Simulation summary

Zr (P6₃/mmc, #194), Nb solute atom at an Zr lattice site near the I2 SF on (0001) | RPBE on r²SCAN geometries (remark: not checked against measurements) | segregation energy (on the site nearest the fault plane, negative if bound) -0.101 eV